First-principles data

tetragonal Cr2N2NbW (P4/nmm, tetragonal); MACE-MPA-0 (machine-learned potential); mean atomic volume 11 Å³/atom
ZrSnS4 (P2/m); r2SCAN+rVV10; mean atomic volume 23 Å³/atom
Cd4Te3S (P-43m); GGA-PBE; mean atomic volume 34 Å³/atom
Ti2SnO6 (C222); WC; mean atomic volume 21 Å³/atom
monoclinic Ge4Si7Sn3 (Cm, monoclinic); GFN1-xTB (tight binding); mean atomic volume 24 Å³/atom
tetragonal ordered Sn0.5Si0.5O2 (I41md, tetragonal); SevenNet-0 (machine-learned potential); mean atomic volume 10 Å³/atom
orthorhombic Cd3S3SeZn (Pmm2, orthorhombic); LDA; mean atomic volume 24 Å³/atom
rhombohedral yttrium sesquiselenide (Y2Se3) (R-3m, rhombohedral); PBE+D3(BJ); mean atomic volume 27 Å³/atom